gaseous VF3, name: vanadium trifluoride by G0W0@ωB97X-D3(BJ)//ωB97X-D3(BJ) (remark: not checked against measurements) -> binding energy of occupied level 1 (counted from the highest, with levels of like energy grouped) 10.7 eV, binding energy of occupied level 2 (counted from the highest, with levels of like energy grouped) 10.8 eV, binding energy of occupied level 3 (counted from the highest, with levels of like energy grouped) 14.9 eV, binding energy of occupied level 4 (counted from the highest, with levels of like energy grouped) 15.4 eV, binding energy of occupied level 5 (counted from the highest, with levels of like energy grouped) 15.7 eV, binding energy of occupied level 6 (counted from the highest, with levels of like energy grouped) 16.1 eV
non-crystalline Ga-Zn oxide of metal composition Ga:Zn = 5:1, O atom (bonded to 2 Ga and 1 Zn; 3.47 Å from the defect) at an O vacancy with one H 2.2 Å away (charge -1; as H on metal; the missing O was bonded to 2 Ga and 1 Zn; the metals nearest to the vacant site are Ga at 1.4 Å, Ga at 1.6 Å, Zn at 2.4 Å, Ga at 2.7 Å and Zn at 3.1 Å) by DFT-r2SCAN (remark: not checked against measurements; a learned potential made the glass; metals trap two of the electrons; without the cell's charged background, about 0.2 eV higher per unit of positive charge; with the core hole its sign may differ) -> initial-state O 1s binding-energy shift (relative to its element's mean in the defect-free film) -0.68 eV, initial-state O 1s binding-energy shift (relative to the same atom without the defect) -0.18 eV
α-quartz SiO2, Zr-B pair (Zr_Si–B_Si), lowest-energy configuration for each charge state by DFT-HSE06 (remark: not checked against measurements) -> relaxation volume (charge 0) 7.6 Å³
ordered Mg0.5Zn0.5O in Pmc2_1, substitutional Re impurity at the Zn site (Re_Zn), ordered phase of the alloy by DFT-r2SCAN -> distance from the Re atom to its nearest neighbour, O (charge 0) 1.86 Å, displacement of the Re atom from the lattice site (charge 0) 0.46 Å
cubic Y2O3, F-Al pair (F_O–Al_Y), charge -1, on the Y site with 6 O at 2.25 to 2.33 Å, atom: F with 3 Y at 2.26 to 2.38 Å and 2 O at 2.82 to 2.83 Å, part of the defect by PBEsol ΔSCF on r2SCAN geometries (remark: such values missed their lab check, which had only other elements) -> core-level F 1s binding-energy shift (relative to F on O's site at charge +1) -1.11 eV
amorphous In2O3, O atom (bonded to 4 In at 2.16 to 2.23 Å) (the higher in coupling of 2 such), defect-free, quenched sample 7 by r2SCAN with semicore states (remark: such values missed their lab check; a learned potential made the glass; the sign means little, as η is near 1) -> quadrupole coupling C_Q of ¹⁷O 1.75 MHz
Zn4SeS3 in P-43m, Pt on Zn's site, an ordered alloy by DFT-HSE06 (remark: spin-orbit coupling matters here, and is left out; less sure for a partly filled d or f shell; the host's gap may be too narrow) -> transition level above valence band (+1/0) 0.68 eV, transition level below conduction band (+1/0) 2.35 eV, transition level above valence band (0/-1) 1.75 eV, transition level below conduction band (0/-1) 1.29 eV, transition level above valence band (-1/-2) 2.71 eV, transition level below conduction band (-1/-2) 0.32 eV
pristine Ru(0001), band of the umbrella of CH3 bonded to three Ru (one mode per cell) at the reacting site after the step OMe* → O* + CH3* (earlier: OMe is adsorbed alone), 1.0 nm² per periodic cell by DFT-PBEsol (remark: such values missed their lab check in r2SCAN+rVV10; the product may have lower forms) -> harmonic wavenumber 1145 cm-1
polar orthorhombic HfO2 (space group 29) with cation-site Gd at 6.25% and compensating O vacancies on 1.56% of the O sublattice, ε_xx = ε_yy = 0% referred to the polar phase's (001) plane, this phase's own lowest-energy orientation, one SQS realization, Hf30Gd2O63 by DFT-PBEsol (remark: not checked against measurements) -> energy relative to the polar Pca21 film 0.0 meV per formula unit
the gas-phase abstraction Co(Me-amd)2 + CH3 → Co(CH3NC(CH3)NCH2)(Me-amd) + CH4, Me-amd: N,N'-dimethylacetamidinate by PW6B95-D3(BJ)//ωB97X-D3(BJ) (remark: the same calculation in ωB97M-V missed its lab check on activation energies) -> activation enthalpy at 298 K (from separated reactants, triplet path) 41.7 kJ/mol
bare rutile TiO2(110), ordered monolayer of the phosphonic acid C11H25O3P (R-PO(OH)2 → RPO3H* + H*, R = undecyl, H* on a surface anion), 3.49 molecules per nm², 2 per cell by BEEF-vdW on rev-vdW-DF2 geometries (remark: this kind of calculation missed its lab check; sensitive to the slab's thickness; such changes were mostly too negative; protons moved, so the layer isn't quite the equation's product) -> change in work function on coating (the step in the vacuum level, with no band bending) -1.36 eV
AcOOH-mediated oxidation of the silicon model compound Si(OH)3–SiF3 at its Si–Si bond in water, 3 additional explicit water molecules, 1 M etchant, stepwise oxidation by ωB97M-V/SMD//B3LYP-D4 (remark: this method missed its lab check; the change with temperature is unreliable) -> Gibbs energy barrier at 80 °C (largest rise from the reactants or any minimum reached first) 43.0 kJ/mol, log10 of the Eyring rate per bond in s⁻¹ (80 °C, 1 mol/L of etchant) 6.5
rhombohedral LaAlO3, As interstitial (As_i) by DFT-HSE06 (remark: a lower state may be missing; the guest may have taken a host atom's site; not converged with the cell's size; r2SCAN misplaces the host's 4f levels; the host's gap may be too narrow; this method missed its lab check) -> transition level above valence band (-1/-3) 4.28 eV, transition level below conduction band (-1/-3) 1.20 eV
amorphous In-Ga-Zn-O (In:Ga:Zn = 3:1:1), Zn atom (bonded to 4 O; 3.02 Å from the defect) at interstitial H (charge -1; as H on metal; nearest metals Zn at 1.6 Å, In at 1.9 Å, In at 2.3 Å, Zn at 3.0 Å and Zn at 3.5 Å) by LAK on r2SCAN geometries (remark: such values missed their lab check; a learned potential made the glass; usually not the lowest form at this charge) -> quadrupole coupling C_Q of ⁶⁷Zn -13.3 MHz
otherwise H-terminated Si(001)-2×1, band of the Si-B stretch of BH2 bonded to two Si (one mode per cell) at the reacting site after the step BH3(g) → BH2* + H* (at neighbouring atoms of two dimers in one row (bare Si and bare Si)), 2.4 nm² per periodic cell by r2SCAN+rVV10 (remark: not checked against measurements; the product may have lower forms) -> infrared intensity (per cell, field normal to the surface) 0.0 km/mol
T-phase (P42/nmc) Hf0.5Zr0.5O2 (112) film with 8 layers of metal ions and vacuum on both sides, indices based on a 3.6 × 3.6 × 5.2 Å unit cell, alternating Hf/Zr layers, 3 extra O (peroxo) per 37 Å² on each side by r2SCAN+rVV10 (remark: not checked against measurements) -> magnitude of the difference between its faces' vacuum levels 0.17 eV
β-Si3N4(0001) with 6.0 Si-H and 6.0 NH per nm², etch step (*N)2(*NH)SiH + HF(g) + NH3(g) → (*N)2(*NH)SiF + H2(g) + NH3(g) (HF replacing H, with NH3 as the proton's relay), 1.50 nm² cell by HSE06-D3(BJ)//r2SCAN+rVV10 with a ωB97M-V cluster correction (remark: r2SCAN+rVV10 missed its lab check on barriers; a higher saddle may lie on the way; the saddle covers only part of the step) -> activation barrier (from the adsorbed state) 1.54 eV, transition-state energy (relative to the separated reactants) 0.50 eV, reverse barrier (from the adsorbed products) 2.39 eV
Al(CH3)2 adsorbed on Al/Ni-terminated NiAl(110) precovered with 1.2 iPr-dad per nm², 1.64 nm² cell, iPr-dad: 1,4-diisopropyl-1,4-diazabutadiene by r2SCAN+rVV10//rev-vdW-DF2 (remark: the same calculation in rev-vdW-DF2 missed its lab check on clean surfaces; the clean surface's cell may differ in width) -> change in adsorption energy from the clean surface (positive if weaker) -0.14 eV
HfO2(001) (monoclinic, hydroxylated, bridging OH at 7.6 nm⁻²), surface Hf atom (bonded to 6 O, and to O of the adsorbate; 1.1 Å below the adsorbate-free surface's top heavy atom) beside intact adsorbed H2O2, at a coverage of 0.95/nm² by r2SCAN ΔSCF on r2SCAN+rVV10 geometries (remark: its lab check passed, but had no case like this; less sure for a transition metal in a compound) -> core-level Hf 4f7/2 binding-energy shift (relative to the substrate's own line) 0.00 eV, initial-state part of the Hf 4f7/2 shift (relative to the substrate's own line) -0.22 eV, final-state (screening) part of the Hf 4f7/2 shift (relative to the substrate's own line) 0.22 eV
amorphous InGaZnO4, O atom (bonded to 1 In, 2 Ga and 1 Zn; 2.75 Å from the defect) at an O vacancy with one H 2.6 Å away (charge -1; as H on metal; the missing O was bonded to 1 In, 1 Ga and 1 Zn; the metals nearest to the vacant site are In at 1.5 Å, Ga at 1.6 Å, Ga at 2.6 Å, Ga at 3.5 Å and Ga at 3.6 Å) by LAK on r2SCAN geometries (remark: such values missed their lab check; a learned potential made the glass; the structure isn't a minimum in HSE06; metals trap two of the electrons, and in HSE06 such forms are almost never as stable as charge +1) -> quadrupole coupling C_Q of ¹⁷O 2.48 MHz
beta-Ga2O3 in C2/m, F on O's site next to Li on Ga's site, charge -1, on the O site with 3 Ga at 1.84 to 1.94 Å and the Ga site with 4 O at 1.84 to 1.87 Å, atom: Li with 3 O at 1.84 to 1.90 Å and 1 F at 1.98 Å, part of the defect by DFT-r2SCAN -> Bader charge of Li (ground state) 0.85 e
titanium tantalum nitride (TiTaN2) in I4_1/amd, F bound to the Ta vacancy, F coordinated by 6 N, 2 Ta and 1 Ti, one Ti atom moved onto a site of Ta, vacancy formation energy included, F referenced to F2 gas, removed Ta referenced to elemental Ta by PBEsol on rescaled r2SCAN geometries (remark: not checked against measurements; the real crystal is probably full of vacancies, unlike this ideal one) -> solution energy (without zero-point energy) 0.70 eV, solution energy (with zero-point energy from r2SCAN) 0.75 eV
amorphous In-Ga-Zn-O (In:Ga:Zn = 2:3:1), O atom (bonded to 1 In, 2 Ga and 1 Zn at 1.84 to 2.45 Å), defect-free, melt-quenched sample 5 by LAK on r2SCAN geometries (remark: such values missed their lab check; a learned potential made the glass) -> quadrupole coupling C_Q of ¹⁷O 2.76 MHz
amorphous In-Ga-Zn oxide (In:Ga:Zn = 2:1:1), O atom (bonded to 1 In, 1 Ga and 1 Zn; 3.76 Å from the defect) at an O vacancy (charge +2; the missing O was bonded to 2 In, 1 Ga and 1 Zn; nearest metals In at 2.1 Å, Ga at 2.4 Å, In at 2.7 Å, Zn at 2.7 Å and In at 3.5 Å) by LAK on r2SCAN geometries (remark: such values missed their lab check; a learned potential made the glass) -> quadrupole coupling C_Q of ¹⁷O 4.55 MHz
titanium nitride (TiN) in Fm-3m, substitutional In impurity at the N site (In_N), Δμ_i ≤ 0 and vacancy E_f ≥ 0 as the only bounds on the rich limits, no limits from other compounds by PBEsol on r2SCAN geometries (remark: not checked against measurements) -> solution energy (Ti-rich, In from bulk In) 8.33 eV, solution energy (N-rich, In from bulk In) 10.87 eV
reaction O2* → 2 O* on Ir(211) precovered with 1.6 hfac per nm², 1.82 nm² cell, hfac: hexafluoroacetylacetonate by r2SCAN+rVV10//rev-vdW-DF2 (remark: the same calculation in rev-vdW-DF2 missed its lab check on clean surfaces' barriers; any barrier to entering the layer is left out) -> energy of the transition state relative to the gas-phase reactant -2.74 eV
InMe3 adsorbed on bare 4H-SiC(11-20), molecular adsorption, coverage 0.93 nm⁻² by r2SCAN+rVV10 (remark: partly dissociated, with a bond stretched by over 18%; at best metastable, as a reacted form is lower in r2SCAN+rVV10) -> deformation energy of the surface 1.52 eV, deformation energy of the adsorbate 6.03 eV, interaction energy of the deformed adsorbate and surface -10.63 eV, nonlocal dispersion term of the adsorption energy -0.50 eV
bare monoclinic-phase ZrO2 (-111) substrate, surface Zr atom (bonded to 6 O, and to I of the adsorbate; 1.2 Å below the adsorbate-free surface's top heavy atom; one of 2 alike) beside intact adsorbed SiH2I2, at a coverage of 0.75/nm² by r2SCAN ΔSCF on r2SCAN+rVV10 geometries (remark: its lab check passed, but had no case like this; partly dissociated, with a bond stretched by over 18%; at best metastable, as a reacted form is lower; less sure for a transition metal in a compound) -> core-level Zr 3d5/2 binding-energy shift (relative to the substrate's own line) 0.09 eV, initial-state part of the Zr 3d5/2 shift (relative to the substrate's own line) 0.06 eV, final-state (screening) part of the Zr 3d5/2 shift (relative to the substrate's own line) 0.03 eV
tantalum nitride (Ta2N) in P-31m, Rh in solid solution, Δμ_i ≤ 0 and vacancy E_f ≥ 0 as the only bounds on the rich limits, no limits from other compounds by optB86b-vdW on r2SCAN geometries (remark: the same calculation in r2SCAN missed its lab check) -> equilibrium activation energy of diffusion by Ta vacancies, from its most stable site (Ta-rich) 5.43 eV, equilibrium activation energy of diffusion by Ta vacancies, from its most stable site (N-rich) 3.89 eV
formation of Pt(SiF2CH3)(CH3)(CO)2 from Pt(CH3)2(CO)2 and SiF2 via gas-phase insertion by ωB97X-D3(BJ) -> activation entropy at 298 K and 1 bar (from separated reactants, singlet path) -184.4 J/(mol K), zero-point contribution to the activation enthalpy (from separated reactants, singlet path) 5.6 kJ/mol
MgO in Fm-3m, Ti on Mg's site next to a vacancy of O, charge 0, spin 1, about C4v symmetry, nucleus: Mg with 5 O at 2.09 to 2.11 Å, 4.08 Å from the atom with the most spin by r2SCAN on HSE06 geometries (remark: the isotropic part lacks core polarization) -> isotropic ²⁵Mg hyperfine coupling a 5.67 MHz, axial ²⁵Mg hyperfine coupling b (A∥ = a + 2b) 0.30 MHz
Rh(EtCp)(CO)2 adsorbed on Rh(111) precovered with 10.2 O per nm², slab cell with a surface area of 1.57 nm² by RPBE//rev-vdW-DF2 (remark: the same calculation in rev-vdW-DF2 missed its lab check on clean surfaces; it may split as it lands) -> change in adsorption energy from the clean surface (positive if weaker) 1.50 eV